DFT results

crystal	space group	method	calculated smallest valence-to-conduction band separation at the same k-point [eV]
AlOCl (aluminium oxychloride)	No. 59	PBE+D3	5.97